Simulation summary

According to rVV10, C2H12Ga2N2 [P21/c] (+0.75% shear strain between [001] and [010]) (remark: doubtful) has a m<sub>h</sub>* (harmonic average over directions) of 2.215 m_e.